[HSE06] wurtzite BeO (P63mc), Ga migration by the vacancy mechanism, path: the lowest for long-range travel within one plane, on Be's site, paired with a vacancy of Be, charge -1 (remark: a rival form or path lies close; not checked against measurements): lowest principal value of the saddle's elastic dipole less the ground state's orientation average (positive if it expands the crystal) = -1.5 eV, middle principal value of the saddle's elastic dipole less the ground state's orientation average (positive if it expands the crystal) = 0.6 eV, highest principal value of the saddle's elastic dipole less the ground state's orientation average (positive if it expands the crystal) = 11.9 eV
[HSE06] theta-Al2O3 (C2/m), Ga migration by the interstitial mechanism, path: the lowest for long-range travel along one line, charge +3 (remark: a rival form or path lies close; not checked against measurements): lowest principal value of the saddle's elastic dipole less the ground state's orientation average (positive if it expands the crystal) = -5.3 eV, middle principal value of the saddle's elastic dipole less the ground state's orientation average (positive if it expands the crystal) = -2.4 eV, highest principal value of the saddle's elastic dipole less the ground state's orientation average (positive if it expands the crystal) = 5.1 eV
[PBEsol] rhombohedral perovskite lanthanum aluminate, interstitial K diffusion, path: the lowest for long-range travel, charge +1 (remark: rough, as the host's stress is far from linear; a rival form or path lies close; not checked against measurements): lowest principal value of the saddle's elastic dipole less the ground state's orientation average (positive if it expands the crystal) = -6.7 eV, middle principal value of the saddle's elastic dipole less the ground state's orientation average (positive if it expands the crystal) = 3.9 eV, highest principal value of the saddle's elastic dipole less the ground state's orientation average (positive if it expands the crystal) = 19.6 eV